Simulation summary

At the PET-OMat-S (machine-learned potential) level, a neutral C_i center in HfTi3C2 (P6_3/mmc) (48-atom cell, from the pure elements) (remark: doubtful: the cells may differ in a second way, such as a distortion that only some of them made, so their differences needn't come from the stated change) shows a defect formation energy of -2.20 eV.

According to PET-OMat-S (machine-learned potential), a neutral H_i center in Zr5Ge4 (P6_3/mcm) (36-atom cell, Zr-rich) has a defect formation energy of 0.12 eV.

According to OFR2, a neutral Ag vacancy (next to 8 Ag and 4 Al) in Ag6InAl (P4/mmm) (32-atom cell, from the pure elements) (remark: doubtful: it includes the strain energy of another functional's geometry) has a defect formation energy of 0.81 eV.

According to MS-PBEl, a neutral Zn_i center in Mg3Y3Ir2Zn (P31m) (27-atom cell, from the pure elements) (remark: doubtful: it includes the strain energy of another functional's geometry) has a defect formation energy of 1.72 eV.

At the MACE-MPA-0 (machine-learned potential) level, a neutral V_Ti center (next to 2 C and 3 O) in Ti8C4O3 (C2/m) (30-atom cell, from the pure elements) shows a defect formation energy of 2.89 eV.

According to r²SCAN, a neutral Cu interstitial in wurtzite CdTe (P63mc) (36-atom cell, Te-rich) (remark: doubtful) has a defect formation energy of 2.01 eV.

According to HSE06, a neutral Sc_Al center in Sc4InAlN6 (Pmm2) (48-atom cell, from the pure elements) (remark: doubtful: it includes the strain energy of another functional's geometry) has a defect formation energy of -2.18 eV.

According to r2SCAN+rVV10, a neutral B_As center (site 1 of 2) in B3N2As (P3m1) (48-atom cell, from the pure elements) has a defect formation energy of -3.09 eV.

According to HSE06, a neutral As vacancy (site 5 of 7) in InGa5AlAs7 (R3m) (42-atom cell, from the pure elements) (remark: doubtful: it includes the strain energy of another functional's geometry) has a defect formation energy of 2.36 eV.

At the MACE-MPA-0 (machine-learned potential) level, a neutral V_Ti center (site 1 of 3) in Ti5Mn4Co (P4/mmm) (40-atom cell, from the pure elements) shows a defect formation energy of 3.66 eV.

At the PBEsol level, a neutral Co_P center in CoP2O7 (C2) (30-atom cell, from the pure elements) (remark: doubtful: the cell isn't fully relaxed) shows a defect formation energy of 5.52 eV.

According to rev-vdW-DF2, a neutral C_Ge center (site 1 of 2) in SnSi4C3Ge2 (P3m1) (30-atom cell, from the pure elements) (remark: doubtful: it includes the strain energy of another functional's geometry) has a defect formation energy of -1.44 eV.

According to SevenNet-0+D3(BJ) (machine-learned potential), a neutral Y vacancy in a sheet of YSiTe3 (40-atom cell, from the pure elements) has a defect formation energy of 4.71 eV.

According to HSE06, a neutral Rh-on-Sb antisite (site 2 of 3) in Sr2Rh3AgSb4 (P-4m2) (30-atom cell, from the pure elements) (remark: doubtful: it includes the strain energy of another functional's geometry) has a defect formation energy of 1.70 eV.

According to PBEsol, a neutral Ti-on-Co antisite in Ti2Ta2Co (I4/mmm) (25-atom cell, from the pure elements) has a defect formation energy of 0.79 eV.

According to r²SCAN, a neutral V_Cu center (site 3 of 5) in PtCu5 (Cm) (36-atom cell, Cu-rich) has a defect formation energy of 1.12 eV.

According to PBEsol, a neutral Nb_Ti center in Nb2TiMoC4 (I-4m2) (32-atom cell, from the pure elements) has a defect formation energy of 0.83 eV.

According to PBEsol, a neutral H_i center in La2Cr2C3 (C2/m) (28-atom cell, from the pure elements) has a defect formation energy of -0.56 eV.

According to PBEsol, a neutral C_i center in Hf6NbC7 (R-3m) (42-atom cell, from the pure elements) has a defect formation energy of 4.19 eV.

At the r2SCAN+rVV10 level, a neutral C vacancy in KNiAu3C6N6 (P312) (34-atom cell, from the pure elements) (remark: doubtful: it includes the strain energy of another functional's geometry) shows a defect formation energy of 3.09 eV.

According to r²SCAN, a neutral He_i center in Sr2Bi2O2Te3 (C2/m) (27-atom cell, from the pure elements) has a defect formation energy of 0.68 eV.

According to HSE06, a neutral V_Rb center (7-fold site) in Rb2AgPS4 (P-1) (32-atom cell, from the pure elements) (remark: doubtful: it includes the strain energy of another functional's geometry) has a defect formation energy of 3.72 eV.

At the PBEsol level, a neutral He_i center in RuTlTeO6 (P312) (27-atom cell, from the pure elements) shows a defect formation energy of 0.76 eV.

According to r²SCAN, a neutral Te_Sb center in a sheet of MnSbTe (36-atom cell, from the pure elements) has a defect formation energy of -0.89 eV.